Calculated properties

formula & system & theory & remark & result \\
\hline
hydroxylated w-ZnO(0001) with a bridging OH coverage of 5.6 nm⁻² & surface O atom (bonded to 3 Zn, and to In of the adsorbate; 0.1 Å below the adsorbate-free surface's top heavy atom) beside the adsorbed product of the step O-H* + InEt3 → O-InEt2* + C2H6, θ = 0.92 nm⁻² & PBEsol ΔSCF on r²SCAN+rVV10 geometries & its lab check passed, but had no case like this; the slab has an unscreened polarization field; the slab's own field lowers the top's lines by roughly 0.2 eV against the substrate's; the product may have lower forms & core-level O 1s binding energy (from the vacuum level of the adsorbate-free surface, calibrated to one measured line) 532.66 eV; core-level O 1s binding-energy shift (relative to the substrate's own line) -0.87 eV \\
bare β-Ga2O3(010) & surface O atom (bonded to Ga, and to Cl of the adsorbate; 0.3 Å above the adsorbate-free surface's top heavy atom) beside reacted Cl2 (split into Cl (on O) and Cl (on Ga)), coverage 0.73 per nm² & r²SCAN ΔSCF on r²SCAN+rVV10 geometries & its lab check passed, but had no case like this; the surface is metastable, as it has a lower form; other products may be lower; less sure, as electrons probably drifted into a level that the hole pulls down & core-level O 1s binding energy (from the vacuum level of the adsorbate-free surface, calibrated to one measured line) 538.85 eV; core-level O 1s binding-energy shift (relative to the substrate's own line) 2.50 eV; final-state (screening) part of the O 1s shift (relative to the substrate's own line) -0.05 eV \\
Si(111) slab with every first-layer Si terminated by a single CH$_3$ & O atom (in N2O; bonded to N, and to Si of the surface) of reacted N2O (turned into CH3N2O (with CH3 from the slab, on Si)), θ = 0.87 nm⁻² & HSE06 ΔSCF on r²SCAN+rVV10 geometries & other products may be lower & core-level O 1s binding energy (from the vacuum level of the adsorbate-free surface, calibrated to one measured line) 536.07 eV \\
bare Pt(111) & O atom (bonded to H and C) of intact adsorbed acetic acid, coverage 0.94 per nm² & PBEsol ΔSCF on r²SCAN+rVV10 geometries & - & core-level O 1s binding energy (from the Fermi level, calibrated to one measured line) 532.92 eV \\
low-cristobalite SiO$_2$(101) covered with OCH$_3$ at an areal density of 4.9 nm⁻² & O atom (in HO2; bonded to O, and to C of the surface) of reacted O2 (turned into HO2 (with H from the slab, on C)), θ = 0.61 nm⁻² & PBEsol ΔSCF on r²SCAN+rVV10 geometries & its lab check passed, but had no case like this; other products may be lower; less sure, as electrons probably drifted into a level that the hole pulls down & core-level O 1s binding energy (from the vacuum level of the adsorbate-free surface, calibrated to one measured line) 538.82 eV; core-level O 1s binding-energy shift (relative to the substrate's own line) 1.96 eV \\
bare (1-102) surface of α-Al$_2$O$_3$ & O atom (bonded to H and C, and to Al of the surface) of intact adsorbed acetic acid, θ = 0.82 nm⁻² & r²SCAN ΔSCF on r²SCAN+rVV10 geometries & at best metastable, as a reacted form is lower & core-level O 1s binding energy (from the vacuum level of the adsorbate-free surface, calibrated to one measured line) 538.58 eV; core-level O 1s binding-energy shift (relative to the substrate's own line) 2.56 eV; initial-state part of the O 1s shift (relative to the substrate's own line) 2.02 eV; final-state (screening) part of the O 1s shift (relative to the substrate's own line) 0.54 eV \\
hydroxylated monoclinic ZrO2(-111), with 4.5 bridging OH per nm² & surface O atom (bonded to H and Zr, and to Si of the adsorbate; 0.1 Å above the adsorbate-free surface's top heavy atom) beside intact adsorbed SiH2I2, coverage 0.75 per nm² & r²SCAN ΔSCF on r²SCAN+rVV10 geometries & its lab check passed, but had no case like this; at best metastable, as a reacted form is lower; a bond of the surface opens & core-level O 1s binding energy (from the vacuum level of the adsorbate-free surface, calibrated to one measured line) 536.85 eV; core-level O 1s binding-energy shift (relative to the substrate's own line) 2.19 eV; initial-state part of the O 1s shift (relative to the substrate's own line) 1.06 eV; final-state (screening) part of the O 1s shift (relative to the substrate's own line) 1.13 eV \\
hydroxylated monoclinic HfO2(-111), with 2.3 terminal OH and 2.3 bridging OH per nm² & surface O atom (bonded to 3 Hf, and to Sn of the adsorbate; 1.3 Å below the adsorbate-free surface's top heavy atom) beside the adsorbed product of the step O-Sn(NMe2)3* + H2O → O-Sn(NMe2)2(OH)* + HNMe2 (earlier: Sn(NMe2)4 binds at O-H and loses NMe2 as HNMe2), coverage 0.76 per nm² & PBEsol ΔSCF on r²SCAN+rVV10 geometries & its lab check passed, but had no case like this; the product may have lower forms & core-level O 1s binding energy (from the vacuum level of the adsorbate-free surface, calibrated to one measured line) 535.25 eV; core-level O 1s binding-energy shift (relative to the substrate's own line) -0.10 eV \\